Simulation summary

| formula | symmetry | system | functional | remark | energy of formation [eV] |
|---|---|---|---|---|---|
| Cu₃GaHf₂ | Fmmm | neutral hafnium-site vacancy (V_{Hf}) (next to 10 Cu, 2 Ga and 2 Hf), 36-atom cell, from the pure elements | optB88-vdW | doubtful: it includes the strain energy of another functional's geometry | 2.25 |
| La2Pd4As3P | P-4m2 | neutral As-on-Pd antisite (site 2 of 3), 40-atom cell, from the pure elements | r2SCAN+D3(BJ)-ATM | - | 1.81 |
| Ag₃S₈Ti₃ | R3̄m | neutral titanium on the silver site (Ti_{Ag}) (4-fold site), 28-atom cell, from the pure elements | r2SCAN | - | -2.71 |
| Ru5Pt | P-62m | neutral Ru vacancy (next to 2 Pt and 10 Ru), 36-atom cell, Ru-rich | r2SCAN | - | 2.12 |
| LaZn₄ | Cmcm | neutral zinc-site vacancy (V_{Zn}) (site 3 of 3), 30-atom cell, Zn-rich | optB88-vdW | doubtful: it includes the strain energy of another functional's geometry | 1.31 |
| BCo₆Zr₂ | Fm3̄m | neutral zirconium on the cobalt site (Zr_{Co}), 36-atom cell, from the pure elements | HSE06 | doubtful: it includes the strain energy of another functional's geometry | 1.70 |
| Hf₄SSe₇ | Pm | neutral selenium-site vacancy (V_{Se}) (site 3 of 7), 24-atom cell, from the pure elements | r2SCAN+D3(BJ)-ATM | doubtful: it includes the strain energy of another functional's geometry | 4.17 |
| I₃Li₂Tl | P4̄m2 | neutral iodine-site vacancy (V_{I}) (4-fold site), 48-atom cell, from the pure elements | r2SCAN | - | 4.04 |
| InN₆Sc₅ | Pmmm | neutral scandium-site vacancy (V_{Sc}) (site 2 of 3), 48-atom cell, from the pure elements | PBEsol | doubtful | 9.56 |
| Ge₆Sn | R3̄m | neutral germanium on the tin site (Ge_{Sn}), 42-atom cell, Ge-rich | HSE06 | doubtful: it includes the strain energy of another functional's geometry | 0.00 |
| Sc5Rh2Au | Fmmm | neutral Au interstitial, 32-atom cell, from the pure elements | PBEsol | - | 0.46 |
| Zr3Ti3Au2 | Pmm2 | neutral Ti-on-Zr antisite (site 1 of 2), 32-atom cell, from the pure elements | PBEsol | - | 0.06 |
| Al₃GaSc₁₂ | P4/mmm | neutral scandium self-interstitial (Scᵢ), 32-atom cell, from the pure elements | r2SCAN | - | 3.30 |
| Ag₃Br₆Rb | P1 | neutral silver-site vacancy (V_{Ag}) (site 1 of 3), 30-atom cell, from the pure elements | r2SCAN | - | 1.63 |
| YPt5As | P4/mmm | neutral Y vacancy, 28-atom cell, from the pure elements | PBEsol | - | 5.59 |
| HfNiGe | F-43m | neutral Ni interstitial, 24-atom cell, from the pure elements | HSE06 | doubtful: it includes the strain energy of another functional's geometry | 0.71 |
| AlGa₃Sr₂ | P6̄m2 | neutral aluminum self-interstitial (Alᵢ), 24-atom cell, from the pure elements | PBEsol+D3 | doubtful: it includes the strain energy of another functional's geometry | 0.68 |
| CdS₂SeZn₂ | P6₃mc | neutral selenium-site vacancy (V_{Se}), 48-atom cell, from the pure elements | HSE06 | - | 3.63 |
| Bi₄O₃Sr₁₀ | I4/mmm | neutral strontium-site vacancy (V_{Sr}) (site 2 of 4), 34-atom cell, from the pure elements | HSE06 | doubtful: it includes the strain energy of another functional's geometry | -1.08 |
| LiMgBN2 | I-4m2 | neutral Mg vacancy, 45-atom cell, from the pure elements | LDA | doubtful: it includes the strain energy of another functional's geometry | 6.98 |
| 2H-S₂W | - | neutral tungsten-site vacancy (V_{W}), 24-atom cell, W-rich | r2SCAN+D3(BJ) | - | 6.62 |
| Al₂As₄BIn | R3m | neutral boron-site vacancy (V_{B}), 32-atom cell, from the pure elements | r2SCAN+rVV10 | - | -0.50 |
| AlAu₂Mg₃Y₃ | P6̄2m | neutral aluminum on the gold site (Al_{Au}), 27-atom cell, from the pure elements | PBEsol | - | 1.17 |
| Mg₂PbSe₄Sn | Pmm2 | neutral lead on the tin site (Pb_{Sn}), 32-atom cell, from the pure elements | r2SCAN | - | -0.56 |